First-principles data

crystal  symmetry  system  functional  remark  change in relaxed work of separation per Te atom (bulk-to-surface segregation energy, negative if embrittling) [eV]  change in relaxed work of separation ΔW_sep/W_sep,0 relative to the pure crystal [%]
cobalt  No. 194  brittle cleavage along a (0001) sheet of Te solutes occupying Co lattice sites, 1 Te per 4 primitive in-plane unit cells (planar density 4.78 × 10¹⁴ cm⁻²), electrically neutral cell, fracture plane between layers initially 1.98 Å apart  r2SCAN+rVV10 on rescaled PBEsol geometries  the same calculation in PBEsol missed its lab check  -3.27  -49.0